Computed values

According to r2SCAN, the sodium interstitial at the interface between SiO2 and the Si0.75Ge0.25(001) substrate (1.66×10¹⁴ per cm²) (remark: includes band bending; a lone dopant may differ; an idealized interface; this method failed its lab check) has an electron potential energy step due to the dopant, SiO2 side minus Si0.75Ge0.25 side of -2.23 eV.

At the r2SCAN level, crystalline Ti3NbN4/amorphous HfO2 (remark: a learned potential made the glass) shows a vacuum work function of the separated metal slab of 2.749 eV and a W_sep (unrelaxed) of 1.830 J m⁻².

At the HSE06 level, F-43m GaSb(110) on P-4m2 CdZnTe2(112) [zincblende (110)] (remark: not checked against measurements) shows a valence band offset ΔEv (positive if lower in CdZnTe2) of 0.68 eV and a conduction band offset ΔEc (positive if lower in CdZnTe2) of -0.20 eV.

At the r2SCAN with HSE06 band edges level, 6H-SiC(0001) contacted by Tl (remark: this method failed its lab check) shows an electron injection barrier of 0.79 eV and a hole injection barrier of 2.12 eV.

According to r2SCAN with HSE06 band edges, ScAu on 6H-SiC(000-1) (remark: this method failed its lab check) has an electron injection barrier of 1.07 eV and a hole injection barrier of 1.84 eV.

According to r2SCAN+rVV10, P63/mmc Zr(10-10) on R-3m RbYS2(10-11) (remark: this method failed a lab check: work of separation) has a work of separation W_sep of 1.28 J m⁻².

When the interface of AlSb with InAs is measured, the conduction band offset is 1.3 eV (AlSb's edge is the higher). According to r2SCAN+rVV10 with HSE06 band edges, InAs(100)/AlSb(100), fit 2 (remark: this method missed its lab check) has a conduction band offset ΔEc (positive if lower in AlSb) of -1.39 eV.

At the r2SCAN+rVV10 level, tetragonal BaTiO3(110) covered by YSF(10-10) shows a work of separation W_sep of 1.28 J m⁻², a minimum atom–atom distance between film and substrate of 1.97 Å and an interfacial dipole of 1.77 eV.

According to r2SCAN+rVV10, Pd(001) in contact with Ta2O5(110) (B-type pentoxide type) (remark: this method failed a lab check: a work of adhesion's change between two substrates) has a work of separation W_sep of 1.25 J m⁻², an interfacial work of adhesion (bounded above by 2γ of the metal) of 1.25 J m⁻² and a contact angle θ of 114 deg.

According to r2SCAN+rVV10, F-43m AlP(110) on I-42d CuGaSe2(110), fit 2 has an ideal work of separation of 0.70 J m⁻², a d_min across the interface of 2.25 Å and an interfacial dipole of 0.08 eV.

At the HSE06+SOC level, the interface of Si0.21875Ge0.75Sn0.03125 with Ge, pseudomorphic on Ge(001) shows a conduction band offset ΔEc (positive if lower in Si0.21875Ge0.75Sn0.03125) of -0.005 eV, a valence band offset ΔEv (positive if lower in Ge) of -0.117 eV, a calculated bandgap of Si0.21875Ge0.75Sn0.03125 of 0.838 eV and a calculated bandgap of Ge of 0.716 eV.

According to r2SCAN+rVV10, TiSi2(111) [Fddd] covered by Zr3AlN(001) has a work of separation W_sep of 3.05 J m⁻², a minimum atom–atom distance between film and substrate of 2.41 Å and a Φ(Zr3AlN) − Φ(TiSi2) of -0.62 eV.

According to r2SCAN+rVV10, a WTeS/PtS2 van der Waals heterostructure has an adhesion energy of 16.19 meV/Å^2, an interfacial distance of 3.326 Å and an interfacial dipole of 0.001 eV.

At the r2SCAN+rVV10 level, Ag(001) on In2O3(110) (bixbyite structure) (remark: this method failed a lab check: a work of adhesion's change between two substrates) shows a work of separation W_sep of 1.29 J m⁻², an interfacial work of adhesion (bounded above by 2γ of the metal) of 1.29 J m⁻² and a contact angle θ of 90 deg.

According to r2SCAN+rVV10 with HSE06 band edges, Pnma YF3(101) on P21/c La2SiO5(100) has a valence band offset ΔEv (positive if lower in La2SiO5) of -3.31 eV and a conduction band offset ΔEc (positive if lower in La2SiO5) of 0.76 eV.

According to r2SCAN+rVV10, BeSe(110)/cubic ZnS(110) has a valence band offset ΔEv (positive if lower in ZnS) of 0.28 eV.

At the r2SCAN level, ZnS(001) contacted by Be shows an interfacial energy of 1.35 J m⁻².

According to HSE06, F as an interstitial at the interface of PtSi(110) on Si0.5Ge0.5(111) (1.25×10¹⁴ per cm²) (remark: another sort of site lies lower; the Fermi level reaches a band edge; a lone dopant may differ; an idealized interface; the same calculation in r2SCAN failed its lab check) has a change in n-type Schottky barrier height (doped − undoped) of -0.01 eV.

At the r2SCAN+rVV10 level, I41md NbP(103) on F-43m BeSe(110) (remark: this method failed a lab check: work of separation) shows a work of separation W_sep of 0.61 J m⁻².

According to r2SCAN+rVV10, AlInN2(010) [wurtzite (10-10)] covered by CuTe(001) (remark: this method failed a lab check: work of separation) has a work of separation W_sep of 0.52 J m⁻².

At the r2SCAN+rVV10 level, Pb(001) in contact with TiN(001) (rock salt type) shows a work of separation W_sep of 0.87 J m⁻², an interfacial work of adhesion (bounded above by 2γ of the metal) of 0.87 J m⁻² and a film–substrate separation of 2.92 Å.

According to dielectric-dependent PBE0, amorphous Al0.9La0.1O1.5/GaN (remark: a learned potential made the glass) has a calculated band-gap energy of the gate insulator of 7.063 eV.

At the r2SCAN+rVV10 level, AgGaSe2(103)/AgInSe2(103) (remark: not checked against measurements) shows a valence band offset ΔEv (positive if lower in AgInSe2) of -0.01 eV and a conduction band offset ΔEc (positive if lower in AgInSe2) of 0.47 eV.

At the r2SCAN+rVV10 with HSE06 band edges level, VFeSb(110)/KHgF3(110) shows a valence band offset ΔEv (positive if lower in KHgF3) of 0.91 eV and a conduction band offset ΔEc (positive if lower in KHgF3) of 0.19 eV.